{"formula": "sphalerite (ZnS)", "case": "interstitial H, ground-state structure at each charge state q", "xc": "HSE06", "remark": "not checked against measurements", "lowest principal value of the elastic dipole (positive if it expands the crystal) (charge -1, Fermi level at the valence band top) [eV]": 0.5, "middle principal value of the elastic dipole (positive if it expands the crystal) (charge -1, Fermi level at the valence band top) [eV]": 2.0, "highest principal value of the elastic dipole (positive if it expands the crystal) (charge -1, Fermi level at the valence band top) [eV]": 2.9}
{"formula": "BH3 on the bare (010) surface of orthorhombic NiSi (Pnma, b the shortest lattice parameter)", "case": "non-dissociative adsorption, θ = 0.89 nm⁻²", "xc": "r2SCAN+rVV10", "remark": "the thin slab distorts; the surface is metastable, as it has a lower form", "net Bader charge on the adsorbate [e]": -0.73, "work function change on adsorption [eV]": -0.04}
{"formula": "solid Zr(C5Me5)(C7H15N2)(Me)2 (C7H15N2 has SMILES CCN=C[N-]C(C)(C)C)", "case": "molecular crystal, space group P21/c, 4 formula units per primitive cell, an ordered model of a disordered crystal", "xc": "rev-vdW-DF2", "mean Zr-N bond length [Å]": 2.301, "mean Zr-C bond length [Å]": 2.459, "shortest intermolecular H-H contact [Å]": 2.08, "shortest intermolecular C-H contact [Å]": 2.90, "shortest intermolecular C-C contact [Å]": 3.53}
{"formula": "amorphous Si3N4 with 4.3 NH2 and 4.3 NH per nm², carrying the product of Mo(PhEt)2 → Mo(PhEt)* + PhEt", "case": "reaction Mo(PhEt)* + H2 → Mo(H2)* + PhEt (with further changes of bonds, with the co-reactant's H-H bond parted), lateral cell area 1.16 nm², under 10 Pa of gas", "xc": "transition-state theory on rev-vdW-DF2//r2SCAN+rVV10", "remark": "not checked against measurements; a lower path may exist; its edge-sharing tetrahedra may be unusually reactive; one patch of a glass that a learned potential made; other bonds change too; the precursor's own reaction is doubtful; the saddle covers only part of the step; the slab has a lower form", "log10 of the net rate per site in s⁻¹, ignoring competing reactions (150 °C)": -14.1, "log10 of the net rate per site in s⁻¹, ignoring competing reactions (250 °C)": -10.8, "log10 of the net rate per site in s⁻¹, ignoring competing reactions (350 °C)": -8.5, "log10 of the net rate per site in s⁻¹, ignoring competing reactions (450 °C)": -6.8}
{"formula": "dissociative ionization of gaseous ReO3F into ReO3 + F⁺ + 2 e⁻ by electron impact", "xc": "B2GP-PLYP-D3(BJ)//ωB97X-D3(BJ)", "remark": "not checked against measurements", "thermochemical threshold energy at 0 K [eV]": 22.90}
{"formula": "pair of neutral Cd and Sn atoms in vacuum", "case": "collision treated classically, repulsive wall only, lowest state found, as a function of relative translational energy", "xc": "scalar-relativistic CCSD(T)", "remark": "not checked against measurements", "momentum-transfer cross section (at 100 eV) [Å²]": 5.45, "momentum-transfer cross section (at 300 eV) [Å²]": 3.58}
{"formula": "clean TiN(100) with adsorbed NH3", "case": "non-dissociative adsorption, θ = 0.86 nm⁻²", "xc": "vdW-DF2", "remark": "the same calculation in r2SCAN+rVV10 missed its lab check", "adsorption energy (negative if bound) [eV]": -0.80}
{"formula": "gaseous PH", "case": "name: phosphorus monohydride", "xc": "ωB97M-V without VV10//ωB97X-D3(BJ)", "dipole moment [D]": 0.37}
{"formula": "intermediate in the aqueous cleavage of the Ge-Ge bond of GeF3-GeH3 (a cluster model of germanium) by OH⁻", "case": "3 further explicit waters, etchant at 1 mol/L, associative path; at this point: adduct", "xc": "ωB97M-V/SMD//B3LYP-D4", "Ge-Ge Wiberg bond order (bond to the leaving group)": 0.91, "intrinsic atomic orbital charge on the central Ge [e]": 1.44, "intrinsic atomic orbital charge on the leaving Ge [e]": 0.27, "Ge-O Wiberg bond order (new bond)": 0.72}
{"formula": "diamond-cubic Ge", "case": "Si at a substitutional site, neutral defects, 1 × 10²⁰ cm⁻³, 300 K, RTA", "xc": "r2SCAN + T-matrix and Boltzmann transport", "remark": "this method missed its lab check", "phonon frequency (below which 50% of the heat is carried) [THz]": 1.4, "phonon mean free path (below which 50% of the heat is carried) [nm]": 450}
{"formula": "amorphous In-Ga-Zn-O (In:Ga:Zn = 1:2:1)", "case": "O atom (bonded to 1 In, 2 Ga and 1 Zn; 2.98 Å from the defect) at interstitial H (charge -1; as a hydroxyl; nearest metals Zn at 2.3 Å, Zn at 2.4 Å, Ga at 2.5 Å, In at 2.7 Å and In at 3.0 Å)", "xc": "r²SCAN", "remark": "not checked against measurements; a learned potential made the glass; metals trap two of the electrons, and in HSE06 such forms are almost never as stable as charge +1; without the cell's charged background, about 0.2 eV higher per unit of positive charge; with the core hole its sign may differ", "initial-state O 1s binding-energy shift (relative to its element's mean in the defect-free film) [eV]": -0.20, "initial-state O 1s binding-energy shift (relative to the same atom without the defect) [eV]": -0.10}
{"formula": "Hf0.5Zr0.5O2 (polar orthorhombic Pca2₁) doped with Ca on 9.38% of the cation sublattice and charge-balanced by vacancies on 4.69% of O sites", "case": "fully relaxed, single Zr15Hf14Ca3O61 SQS", "xc": "PBEsol", "remark": "a more distorted form of the stress-free polar phase is lower; linear only in small fields", "mean static permittivity (at fixed strain)": 27.8, "static permittivity along the long axis a (at fixed strain)": 21.9, "static permittivity along b (at fixed strain)": 25.4, "static permittivity along the polar axis c (at fixed strain)": 36.0}
{"formula": "ZnO", "sg": "P63mc", "case": "interstitial Cu at the prismatic stacking fault on (11-20), with a shift of 1/2[1-101], charge +1", "xc": "r²SCAN", "remark": "not checked against measurements", "segregation energy (on the lowest site in the fault, negative if bound) [eV]": -1.526}
{"formula": "Si0.5Ge0.5(100)-(2×1), with one H on each dimer atom", "case": "reaction Si-H* + AsH3 → Si-AsH2* + H2, 1.22 nm² cell", "xc": "ωB97M-V//r2SCAN+rVV10", "remark": "r2SCAN+rVV10 missed its lab check on barriers; one random arrangement of the alloy", "activation barrier (from the adsorbed state) [eV]": 2.47, "transition-state energy (relative to the separated reactants) [eV]": 2.17}
{"formula": "amorphous InZnO_x (In/Zn = 1/3)", "case": "In atom (bonded to 6 O; 3.02 Å from the defect) at interstitial H (charge -1; as a hydroxyl; nearest metals Zn at 2.6 Å, In at 2.7 Å, In at 2.8 Å, Zn at 2.9 Å and Zn at 2.9 Å)", "xc": "LAK on r2SCAN geometries", "remark": "such values missed their lab check, which had only other elements; a learned potential made the glass; it may ionize in a larger cell; metals trap two of the electrons, and in HSE06 such forms are almost never as stable as charge +1", "quadrupole coupling C_Q of ¹¹⁵In [MHz]": 267}
{"formula": "N(CH3)2 transfer from adsorbed Al(N(CH3)2)2Cl to the Al-terminated RuAl(100) surface to leave adsorbed Al(N(CH3)2)Cl", "xc": "rev-vdW-DF2", "remark": "this method missed its lab check", "activation barrier from the adsorbed reactant [eV]": 1.01, "energy of the transition state relative to the gas-phase reactant [eV]": -2.17}
{"formula": "amorphous SiO2 with 4.1 OH/nm²", "case": "reaction O-H* + MoCl5 → O-MoCl4* + HCl at a full inhibitor layer of trimethoxy(phenyl)silane (bound by SiPh(OMe)3 + H* → SiC8H11O2* + CH4O; 2.1 per nm²), less one molecule per cell,, lateral cell area 1.45 nm², under 10 Pa of gas", "xc": "transition-state theory on r2SCAN+rVV10", "remark": "not checked against measurements; one patch of a glass that a learned potential made; the reference layer relaxed to a lower form; the slab has a lower form; with estimated vibrations", "Arrhenius activation energy of the reaction from the adsorbed state (400 °C) [eV]": 1.23, "log10 of the prefactor of the reaction from the adsorbed state in s⁻¹ (400 °C)": 13.2, "log10 of the rate constant of the reaction from the adsorbed state in s⁻¹ (400 °C)": 4.0, "log10 of the reverse rate constant in s⁻¹ (400 °C)": 5.5, "Arrhenius activation energy of desorption of the gaseous product (400 °C) [eV]": 0.23, "log10 of the prefactor of desorption of the gaseous product in s⁻¹ (400 °C)": 14.3}
{"formula": "Er-doped tetragonal (P42/nmc) ZrO2 with Er on 18.8% of cation sites and compensating vacancies on 4.69% of O sites", "case": "fully relaxed, single Zr26Er6O61 SQS", "xc": "HSE06 on r2SCAN+rVV10 geometries", "remark": "not checked against measurements; nearer to cubic than to tetragonal; 4f levels left out", "calculated band gap (counting any defect levels) [eV]": 5.4}
{"formula": "amorphous In-Ga-Zn-O (In:Ga:Zn = 1:3:2)", "case": "Ga atom (bonded to 4 O; 3.59 Å from the defect) at interstitial H (charge +1; as a hydroxyl; nearest metals Ga at 2.3 Å, Zn at 2.4 Å, Ga at 3.3 Å, Zn at 3.3 Å and Zn at 3.4 Å)", "xc": "r²SCAN", "remark": "not checked against measurements; a learned potential made the glass; without the cell's charged background, about 0.2 eV higher per unit of positive charge; with the core hole its sign may differ", "initial-state Ga 1s binding-energy shift (relative to its element's mean in the defect-free film) [eV]": -0.09, "initial-state Ga 1s binding-energy shift (relative to the same atom without the defect) [eV]": -0.04}
{"formula": "wz-BeO with a cation-site Zn concentration of 4.17%", "case": "fully relaxed, single Be46Zn2O48 SQS", "xc": "r2SCAN+rVV10", "volume per cation site [Å³]": 14.01, "c/a ratio": 1.624, "mean internal parameter u": 0.3775}
{"formula": "gaseous InEtCl⁻", "case": "singlet, anion of: chloro(ethyl)indium", "xc": "ωB97X-D3(BJ)", "zero-point energy [eV]": 1.738}
{"formula": "F⁻ production by DEA to gas-phase FeF(CO) with Fe(CO) as the neutral fragment", "xc": "B2GP-PLYP-D3(BJ)//ωB97X-D3(BJ)", "remark": "not checked against measurements; spin-contaminated; a ground state's spin is unsure", "thermochemical threshold energy at 0 K [eV]": 2.40}
{"formula": "the gas-phase reaction HfCp2Cl2 + Si(OH)2(OSiH3)2 → Hf(OSi(OH)(OSiH3)2)Cp2Cl + HCl", "case": "second reactant: a molecular model of a geminal silanol; surface modeled: silica", "xc": "PW6B95-D3(BJ)//ωB97X-D3(BJ)", "remark": "not checked against measurements; the saddle lies below the separated products", "activation enthalpy at 298 K (from separated reactants, singlet path) [kJ/mol]": -16.7}
{"formula": "symmetric Σ9 [1-10] tilt grain boundary with (221) boundary plane in fcc Rh", "xc": "r²SCAN", "radius of the largest interstitial hole, to the nearest nucleus [Å]": 2.08}